Computed values

Task: estimate the r²SCAN+D3(BJ) result for a 2D sheet of W₂Se₃S [Cm] (2-layer-thick film) (remark: doubtful).
Answer: EA 4.2 eV

Task: estimate the DFT (PBEsol) result for the (112̄0) face of tungsten dinitride [P6₃/mmc] (4.4 Å thin film).
Answer: E_vac − EF 4.0 eV

Q: What does DFT-LDA give for a neutral Hf-on-Nb antisite in HfNbO4 [P-4m2] (24-atom cell) (remark: doubtful)?
A: The electronic density of states near the Fermi level (within about 0.4 eV) is 0.431 states/eV per atom.

Q: What does DFT (PBEsol) give for Ni replacing Ag (site 2 of 4) in silver aluminium telluride [Pm] (1 of 8 replaced)?
A: The electronic density of states near the Fermi level (within about 0.4 eV) is 0.449 states/eV per atom.

Q: What does GLLB-SC give for Sn₃MgGe₂Si₂N₈ [P1]?
A: The computed VBM–CBM gap is 2.0 eV.

Task: estimate the DFT (PBEsol) result for a neutral N vacancy (next to 4 Al) in GaAlN2 [P3m1] (under +1.6% of biaxial strain in the (0001) plane, 32-atom cell).
Answer: average outward displacement of the defect's nearest neighbors -0.018 angstrom and displacement d_max of the most displaced host atom 0.093 angstrom

Task: estimate the r2SCAN meta-GGA result for Al₂GaIn₂P₂As₃ [Pm] (remark: doubtful: it includes the strain energy of another functional's geometry).
Answer: ΔH_mix relative to Ga₃Al₂P₂As₃ (Cm) and In₃Al₂P₂As₃ (Cm) -0.096 meV/atom

Task: estimate the DFT (PBEsol) result for Cu₄Ag₂NiCo [Pm].
Answer: computed VBM–CBM gap 0.0 eV

Q: What does DFT (PBEsol) give for sodium yttrium sulfide [R3̄m]?
A: The E_form is -1.9 eV atom⁻¹.

Q: What does WC give for rutile TiO2 [P42/mnm]?
A: The computed VBM–CBM gap is 1.8 eV.
In experiments on it, the band gap is 3.0 eV (rutile, bulk).

Task: estimate the DFT (PBE) result for neutral Te on the Se site (site 1 of 2) in Cd₄SSe₂Te [Pm] (32-atom cell, chemical potentials of the pure elements).
Answer: defect formation enthalpy ΔHf 0.5 eV

Task: estimate the HSE06@PBE result for a sheet of BiSbSeTe2 [R3m] (1 layer) (remark: doubtful).
Answer: EA 4.2 eV